First-principles data

- O diffusion along the Σ7 (0001) twist grain boundary in hcp Ru: r2SCAN (remark: this method missed its lab check) diffusion barrier of interstitial O along [3-1-20] 1.33 eV, diffusion barrier of interstitial O along [-15-40] 1.33 eV
- O diffusion along the Σ5 (001) twist grain boundary in bcc W: RPBE (remark: the same calculation in r2SCAN missed its lab check) diffusion barrier of interstitial O along [310] 0.86 eV, diffusion barrier of interstitial O along [-130] 0.86 eV
- O diffusion along the Si-terminated 3C-SiC(111)/Cu(111) coincidence interface, matched at 13:9 surface cells, rotated by 13.9°, SiC strained by -1.4% and -1.4%: PBEsol (remark: the same calculation in r2SCAN missed its lab check; an idealized interface) diffusion barrier of interstitial O along [-101] 1.63 eV, diffusion barrier of interstitial O along [1-21] 1.63 eV
- O diffusion along the coincidence interface of Ir(111) with N-terminated TiN(111), matched at 16:13 surface cells, rotated by 13.9°, TiN strained by 0.8% and 0.8%: r2SCAN (remark: this method missed its lab check; an idealized interface; metastable, as the host can rebuild around the defect; some host atoms leave their sites in the lowest form) diffusion barrier of interstitial O along [-101] 1.75 eV, diffusion barrier of interstitial O along [1-21] 1.75 eV